With r2SCAN, we obtain for Y2Ga2GeSi (Amm2) a bulk modulus K of 83 GPa.

With r2SCAN, we obtain for CaMg4Si2 (P42/mnm) a bulk modulus K of 53 GPa.

With r2SCAN, we obtain for tetragonal Mn$_2$LaSi$_2$ (I4/mmm, tetragonal) a bulk modulus K of 87 GPa.

Calculations on monoclinic AlZn$_{11}$Ca (C2/m, monoclinic) with r2SCAN yield a bulk modulus K of 82 GPa.